First-principles data

(101) surface of α-cristobalite SiO2 with a single-silanol density of 4.9 nm⁻², C atom (in a molecule with no bond to the surface; bonded to 2 O and C) of intact adsorbed EtCOOH, surface coverage 0.61 nm⁻²
functional: r2SCAN+rVV10
shortest bond length C-O: 1.23 Å
longest bond length C-O: 1.32 Å
bond length C-C: 1.50 Å
height above the adsorbate-free surface's top heavy atom: 1.4 Å

Σ17 (223)[1-10] symmetric tilt boundary of a rock-salt MgO bicrystal
functional: DFT (PBEsol)
remark: not checked against measurements
grain boundary energy: 2.241 J/m²

a-InGaZnO4 at a low density of 5.53 g/cm³, In atom (bonded to 6 O; 3.37 Å from the defect) at an O vacancy holding one H (charge -1; as H on metal; the missing O was bonded to 1 In, 1 Ga and 1 Zn; nearest metals Zn at 1.8 Å, In at 2.4 Å, Ga at 2.8 Å, In at 2.9 Å and Zn at 3.0 Å)
functional: DFT (r2SCAN)
remark: such values missed their lab check, which had only other elements; a learned potential made the glass; metals trap two of the electrons, and in HSE06 such forms are almost never as stable as charge +1; includes a lasting rearrangement of the glass
quadrupole coupling C_Q of ¹¹⁵In: -160 MHz
field-gradient asymmetry η: 0.09

reaction Rh(cod)(Cp)* → Rh(cyclo[CCHCHCHCH])(cod)* + H* on Rh(111) precovered with 5.1 O per nm², 1.57 nm² cell, cod: 1,5-cyclooctadiene
functional: harmonic transition-state theory on RPBE//rev-vdW-DF2
remark: the barrier may be too high, as the path starts above the reactants' lowest state; any barrier to entering the layer is left out; may be too fast, as any rise to the separated fragments isn't counted
log10 of the reaction probability per collision from the gas (300 °C, if the layer doesn't block it): -13.5

Σ35 (513)[11-2] symmetric tilt grain boundary in fluorite NiSi2
functional: LAK + Landauer transport
remark: the same calculation in r2SCAN missed its lab check on pure metals' clean boundaries; a lower structure may exist
specific resistance: 4.21 fΩ m²
mean electron reflection probability: 68.8 %
Landauer conductance per area: 0.1636 ×10¹⁵ S/m²

Ru/Cu(100) (single adatom, 3% biaxial compression)
functional: r2SCAN+rVV10
remark: not checked against measurements
hopping diffusion barrier in the easiest direction: 0.661 eV
barrier for exchange with a surface atom: 0.969 eV

hydroxylated α-Al2O3(0001), with 15.3 bridging OH per nm², reaction (O)2AlCl* + H2O → (O)2Al(OH)* + HCl (co-reactant's ligand exchange; following O-H* + AlCl3 → O-AlCl2* + HCl and then O-H* + O-AlCl2* → (O)2AlCl* + HCl; the grafted Al is bonded to two O and one OH of the surface), 1.37 nm² cell
functional: transition-state theory on RPBE//r2SCAN+rVV10
remark: r2SCAN+rVV10 missed its lab check on barriers; the products lie above the transition state; the saddle may be that of another motion
log10 of the rate constant of crossing the barrier in s⁻¹ (from the adsorbed state, 300 °C): 8.9
log10 of the rate constant of crossing the barrier in s⁻¹ (from the adsorbed state, 400 °C): 9.4

surface reaction Ni(CH3CH(CH2)NC(CH3)NCH(CH3)CH3)(ads) → Ni(ads) + CH3CH(CH2)NC(CH3)NCH(CH3)CH3(ads) on NiAl(110), Al/Ni-terminated
functional: rev-vdW-DF2
remark: this method puts whole depositions too far uphill
reaction energy (each species adsorbed separately): 0.20 eV

SrCdGe [No. 62], after r2SCAN structural relaxation, unit cell with b < a < c
functional: r2SCAN+SOC + Boltzmann transport with a constant mean free path
remark: the same calculation in r2SCAN missed its lab check; its Fermi surface is small, so slight doping could change this greatly; the mean Hall coefficient's sign depends on the scattering that is assumed
ordinary weak-field Hall coefficient at 295 K (negative if electron-like) (field along a): -65.7 ×10⁻¹⁰ m³/C
ordinary weak-field Hall coefficient at 295 K (negative if electron-like) (field along b): -42.3 ×10⁻¹⁰ m³/C
ordinary weak-field Hall coefficient at 295 K (negative if electron-like) (field along c): -20.0 ×10⁻¹⁰ m³/C
ordinary weak-field Hall coefficient at 295 K (negative if electron-like) (averaged over directions): -42.6 ×10⁻¹⁰ m³/C

a free-standing (110) film of 6 cation layers cut from tetragonal (P42/nmc) HfO2, indexed on a 3.6 × 3.6 × 5.2 Å cell, with 2 NH3 taken up on each face per 26 Å² cell
functional: r2SCAN+rVV10
remark: not checked against measurements; the film left that phase as it relaxed, and what it became depends on the search; the phase may yet survive in DFT; sensitive to the arrangement of H; the k-mesh can miss a band edge
ionisation energy (mean of both faces): 3.86 eV

gas-phase dissociative ionization e⁻ + GeH2(SMe2) → GeH2⁺ (as loosely held pieces) + Me2S + 2 e⁻
functional: PBE0-D3(BJ)//ωB97X-D3(BJ)
remark: not checked against measurements
thermochemical threshold energy at 0 K: 9.90 eV

surface reaction CH3CH(ad) → CH3(ad) + CH(ad) on Si-terminated TiSi2(021) (C49 phase, axis order a < c < b)
functional: harmonic transition-state theory on optB88-vdW//rev-vdW-DF2
remark: the same calculation in rev-vdW-DF2 missed its lab check on barriers
log10 of the forward rate constant in s⁻¹ (200 °C): -5.0
log10 of the forward rate constant in s⁻¹ (300 °C): -1.8
log10 of the forward rate constant in s⁻¹ (400 °C): 0.5
log10 of the backward rate constant in s⁻¹ (300 °C, per site at unit coverages): -9.5

short-circuited Pt(001)/PbTiO3(001)/Pt(001) capacitor with a tetragonal P4mm film, 17 cation planes thick, ending in PbO, fcc Pt strained to fit the film, abrupt single-domain model, with Ca in place of all the outermost cations at its top interface, polarized away from the top interface
functional: HSE06 band edges on the r2SCAN+rVV10 line-up
remark: this method missed its lab check
electron barrier (interface that the polarization points away from): 2.06 eV
electron barrier (interface that the polarization points toward): 1.48 eV
hole barrier (interface that the polarization points away from): 0.85 eV
hole barrier (interface that the polarization points toward): 1.42 eV

β-Ga2O3 (C2/m) with substitutional Ta_Ga at a concentration of 1.6×10²¹ cm⁻³ (4.17% of Ga sites), periodic neutral impurity centers, 6 O in the first coordination shell, pristine r2SCAN lattice vectors, non-SOC calculation
functional: LAK on r2SCAN geometries
remark: not checked against measurements
shift of the valence band edge on doping (aligned at the host's cores): -0.078 eV
spectral weight kept by the valence band edge: 94 %
share of the valence band edge on Ta: 0.0 %
spin splitting of the valence band edge (minority minus majority): 0.001 eV
shift of the conduction band edge on doping (aligned at the host's cores): -0.022 eV
spectral weight kept by the conduction band edge: 56 %

amorphous InGaZnO_x (In/Ga/Zn molar ratio 3/1/2), In atom (bonded to 6 O at 2.12 to 2.28 Å), quenched structure 5, no defects
functional: DFT (r2SCAN)
remark: such values missed their lab check, which had only other elements; a learned potential made the glass
quadrupole coupling C_Q of ¹¹⁵In: -104 MHz
field-gradient asymmetry η: 0.83

reaction Ru(acac)3* → Ru(acac)2* + acac* on Al-terminated RuAl(100), acac: acetylacetonate
functional: optB88-vdW//rev-vdW-DF2
remark: the same calculation in rev-vdW-DF2 missed its lab check; the path may rise further; only an estimate, as no saddle converged
activation barrier from the adsorbed reactant: 0.52 eV
energy of the transition state relative to the gas-phase reactant: -3.33 eV

rutile TiO2, (100) film strained 25% of the way to the lattice of RhO2, space group Pnn2
functional: DFT (PBEsol)
remark: not checked against measurements
lowest zone-center optical phonon (24-atom cell, no LO-TO splitting): 23 cm-1
highest zone-center optical phonon (24-atom cell, no LO-TO splitting): 797 cm-1

hydroxylated m-ZrO2(-111) with 4.5 bridging OH/nm², reaction [C4H9S]* + Hf(NMe2)4 → NMe2* + [C4H9S]Hf(NMe2)3 (Hf(NMe2)4 = tetrakis(dimethylamido)hafnium) at a full inhibitor layer of butanethiol (bound by BuSH + OH* → C4H9S* + H2O; 3.0 per nm²), 1.33 nm² of surface per supercell
functional: ωB97M-V//r2SCAN+rVV10
remark: not checked against measurements; in the adsorbed product the ligand only bridges to the surface
reaction energy (from the separated reactants to the adsorbed products): -1.02 eV

an interstitial O2 molecule in amorphous In-Ga oxide (In:Ga = 3:1), at a site beside a void where it rests at charge 0 as a triplet O2 molecule, with O bonded to In at 2.64 Å, and O bonded to In at 2.51 Å, In at 2.51 Å
functional: DD-PBE0
remark: a learned potential made the glass; not checked against measurements, and a related check on crystals missed; one site in one model; includes a lasting rearrangement of the glass
transition level below conduction band (0/-2): 1.12 eV
transition level below conduction band (0/-1): 1.63 eV
transition level below conduction band (-1/-2): 0.60 eV

the gas-phase reaction SiF3(OtBu) → SiF3 + OtBu
functional: a collision-limit estimate on ωB97M(2)//PBE0-D3(BJ)
remark: not checked against measurements
log10 of an upper bound on the high-pressure rate constant in s⁻¹ (200 °C): -39.5
log10 of an upper bound on the high-pressure rate constant in s⁻¹ (300 °C): -29.2
log10 of an upper bound on the high-pressure rate constant in s⁻¹ (400 °C): -22.0

amorphous In-Ga-Zn oxide (In:Ga:Zn = 4:1:1), Zn atom (neighbours O at 2.03, 2.06, 2.11 and 2.12 Å; H at 1.77 Å; nearest metal In at 2.99 Å; 1.77 Å from the defect) at interstitial H (charge -1; as H on metal; nearest metals Zn at 1.8 Å, In at 1.8 Å, In at 2.8 Å, Ga at 2.9 Å and In at 3.0 Å)
functional: DFT (r2SCAN)
remark: not checked against measurements; a learned potential made the glass; usually not the lowest form at this charge; without the cell's charged background, about 0.2 eV higher per unit of positive charge; with the core hole its sign may differ
initial-state Zn 1s binding-energy shift (relative to its element's mean in the defect-free film): 0.13 eV
initial-state Zn 1s binding-energy shift (relative to the same atom without the defect): 0.07 eV

Mo(110) with one threefold-site O atom per two top-layer Mo atoms (2×1 periodicity), C atom (in C3H9Si; bonded to 3 H and Si; one of 3 alike) of the adsorbed product of the step SiMe3(NMe2) → SiMe3* + NMe2*, surface coverage 0.89 nm⁻²
functional: RPBE ΔSCF on r2SCAN+rVV10 geometries
remark: its lab check passed, but had no case like this; the product may have lower forms; the hole is probably overscreened in this small cell
core-level C 1s binding energy (from the Fermi level, calibrated to one measured line): 284.45 eV

Hf0.5Zr0.5O2 in the tetragonal P42/nmc structure with Be replacing 3.12% of the cations, charge-balanced by vacancies on 1.56% of the O sites, on a (001) polar-phase template at +2% epitaxial strain, in its own energetically favored orientation, one Zr16Hf15BeO63 quasirandom configuration
functional: r2SCAN+rVV10
remark: the tetragonal cell is distorted, and is tetragonal only on average
mean Born effective charge of Be: 2.01 e
mean Born effective charge of Hf: 5.18 e
mean Born effective charge of Zr: 5.26 e
mean Born effective charge of O: -2.60 e

beta-Si3N4 [P63/m], Al on Si's site, charge -1
functional: DFT (PBEsol)
remark: its small supercell probably lowers the symmetry
on-site force constant of Al (softest direction): 22.5 eV/Å²
on-site force constant of Al (intermediate direction): 25.4 eV/Å²
on-site force constant of Al (stiffest direction): 27.9 eV/Å²